Calculated properties

Within r2SCAN+U, Na2Fe2MoO5 (C2) is found to have a magnetic moment per atom of 0.90 Bohr magnetons per atom.
Within r2SCAN+rVV10, CsK(OH)2·4H2O (P4mm) is found to have a volume of 9.7 Å^3/atom.
NiMnO2 (Fd-3m) was studied in r²SCAN, where its volume equals 9.8 Å^3/atom.
Within r2SCAN+rVV10, PbMn2ThO6 (Pmc2_1) is found to have a magnetic moment per atom of 0.80 Bohr magnetons per atom.